| compound | symmetry | case | functional | remark | result |
|---|---|---|---|---|---|
| Al3GaIn2Sb6 | C222 | - | PBEsol | - | lowest optical phonon at the zone centre (negative if imaginary) 42.48 cm⁻¹; mean lattice thermal conductivity at 300 K 12.58 W/(m K); mean lattice thermal conductivity at 300 K with a single isotope of each element 12.65 W/(m K) |
| As2BrCClSr2 | Cm | -1% uniaxial deformation along [010] | HSE06 | - | computed band gap 1.8 eV |
| Cl4HgTi2 | C2/m | at a pressure of 1 GPa | rVV10 | - | computed smallest direct gap 0.274 eV |
| Hg3Mg2Zn2Se7 | P1 | - | SOGGA | - | mean electron mass 0.06 m_e |
| AsMgPSi | I212121 | - | r2SCAN+D3(BJ) | - | volume 22 Å³/atom |
| BeN2OSr3 | P4/mmm | - | HSE06 | - | elastic Debye temperature 366.4 K |
| Br3HgLi | C2/m | biaxially strained by +1% in the (001) plane | r2SCAN+D3(BJ) | without LO-TO splitting | top optical phonon 279 cm-1 |
| Ba2O3Zn | Immm | - | M06-HF | - | computed smallest direct gap 8.215 eV |
| AuMoV2 | P4/nmm | - | PBEsol | - | bulk modulus 214 GPa |
| AuCuMgSn | F-43m | - | BEEF-vdW | without LO-TO splitting | top optical phonon 180 cm-1 |
| Nb3VC2Si2 | Pm | - | r2SCAN+D3(BJ) | - | density of states within about 0.2 eV of the Fermi level 0.481 states/eV per atom |
| In3Sc | I4/mmm | - | PBEsol | - | resistivity from phonons at 300 K (in the basal plane) 15.79 μΩ cm; resistivity from phonons at 300 K (along c) 13.86 μΩ cm; electron-phonon coupling constant λ 0.401; electrons' mean free path at 300 K 7.574 nm |
| As4BGaSb2 | P3m1 | lattice fixed to that of GaAl2BAs4 | HSE06 | - | density of states within about 0.2 eV of the Fermi level 0.372 states/eV per atom |
| AsGaNi | P4/nmm | - | HSE06 | - | density of states within about 0.2 eV of the Fermi level 0.308 states/eV per atom |
| PbW5 | Cmmm | - | MACE-MPA-0 (machine-learned potential) | - | lowest optical phonon at the zone centre (negative if imaginary) 15.04 cm⁻¹ |
| AgBa2CaSr | P4/mmm | - | vdW-DF-cx | - | density of states within about 0.2 eV of the Fermi level 0.737 states/eV per atom |